Simulation summary

Q³ α-cristobalite SiO2(101) surface (4.9 SiOH nm⁻²), band of the B-O stretch of O bonded to B and Hf (mixed with the B-O stretch of OH bonded to B and Hf; B-O stretch of O bonded to B and Si; one mode per cell) at the reacting site after the step B-O-H* + HfCl4 → B-O-HfCl3* + HCl (earlier: BCl3 binds at O-H and loses Cl as HCl, then H2O replaces the grafted group's Cl with OH, releasing HCl (twice)), supercell cross-section 1.6 nm²
functional: r2SCAN+rVV10
remark: the product may have lower forms
⟨d⟩ of the stretching bonds: 1.344 Å
Cartesian interatomic force constant along the bond: 31.7 eV/Å²
fraction of the band's vibrational character from the assigned motion: 46 %